Calculated properties

1. Sb4SiSe4S4 in No. 44: TPSSh calculated band gap Eg 1.20 eV
2. (10-10)-oriented IrRh2NiAl4 surface in No. 166, 6.0 Å film: HSE06 hybrid DFT calculated band gap Eg 0.00 eV
3. MoReS4 in Pc, sheet, 2 layers: r2SCAN+D3(BJ) calculated band gap Eg 0.00 eV
4. MgAg2Cu in I-4m2, (100) surface, 7.9 Å film: HSE06 hybrid DFT calculated band gap Eg 0.00 eV
5. CaMgBi in No. 139: HSEsol calculated band gap Eg 0.00 eV
6. (10-10)-oriented CaMgSc2Zn4 surface in No. 166, 6.8 Å film: HSE06 hybrid DFT calculated band gap Eg 0.00 eV
7. (10-11)-oriented RaAs2O6 surface in No. 162, 13.9 Å film: r2SCAN meta-GGA calculated band gap Eg 3.66 eV
8. (010)-oriented VWAsP surface in No. 31, 5.7 Å film: r2SCAN+D3(BJ)-ATM calculated band gap Eg 0.00 eV
9. BaIr in No. 194: HSE06 hybrid DFT calculated band gap Eg 0.00 eV
10. Tl2GeF6 (thallium hexafluorogermanate) in No. 164: HSE06 hybrid DFT calculated band gap Eg 5.96 eV
11. SnPbHgO2Cl2 in Cm: HSE06 hybrid DFT calculated band gap Eg 2.85 eV
12. Nb8Pt in No. 139: HSEsol calculated band gap Eg 0.00 eV
13. HgTlInPbBr4 in Cm: GW (G0W0@HSE06) calculated band gap Eg 2.57 eV
14. (010)-oriented La3Rh2In3 surface in No. 12, 11.9 Å film: HSEsol calculated band gap Eg 0.00 eV
15. (110)-oriented BaPtPdAl2 surface in No. 67, 6.7 Å film: HSE06 hybrid DFT calculated band gap Eg 0.00 eV
16. (110)-oriented Ti2NbRh3 surface in No. 123, 6.2 Å film: r2SCAN+SOC calculated band gap Eg 0.00 eV
17. (101)-oriented ScNiAlN surface in No. 129, 9.4 Å film: HSE06 hybrid DFT calculated band gap Eg 0.00 eV
18. Ag2HgGeSe2Te2 in Fmm2, (110) surface, 6.1 Å film: HSE06 hybrid DFT (remark: doubtful: the cells may differ in a second way, such as a distortion that only some of them made, so their differences needn't come from the stated change) calculated band gap Eg 1.72 eV
19. Ca4BiTe2I in I4/mmm, (100) surface, 6.3 Å film: HSE06 hybrid DFT calculated band gap Eg 2.24 eV
20. (010)-oriented VMo3 surface in No. 71, 8.7 Å film: HSE06 hybrid DFT calculated band gap Eg 0.00 eV
21. La2Ni2GeSi in P-6m2, (11-20) surface, 8.1 Å film: HISS calculated band gap Eg 0.00 eV
22. (010)-oriented Mg2Au3Cu surface in No. 65, 6.7 Å film: GGA-PBEsol calculated band gap Eg 0.00 eV
23. CaScAu4, film, in (110) orientation,, about 10 Å thick: HISS calculated band gap Eg 0.00 eV
24. (110)-oriented Zr3Co2Ga4 surface in No. 12, 14.9 Å film: BEEF-vdW calculated band gap Eg 0.00 eV